Calculated properties

bare, unpassivated NiSi(010) (space group No. 62, Pnma setting, b shortest), surface Ni atom (bonded to 4 Si, and to C and Al of the adsorbate; 0.4 Å above the adsorbate-free surface's top heavy atom) beside intact adsorbed AlEt3, adsorbate coverage of 0.89 per nm² / RPBE ΔSCF on r2SCAN+rVV10 geometries (remark: its lab check passed, but had no case like this; the thin slab distorts; the surface is metastable, as it has a lower form; its calibration, in a metal, may not carry over; at best metastable, as a reacted form is lower) / core-level Ni 2p3/2 binding energy (from the Fermi level, calibrated to one measured line) 853.17 eV
MoCl(CO)₃⁻ formation from gaseous MoCl(CO)₄ by electron-induced dipolar dissociation with loss of CO⁺ / r2SCAN-D4//ωB97X-D3(BJ) (remark: not checked against measurements) / thermochemical threshold energy at 0 K 11.49 eV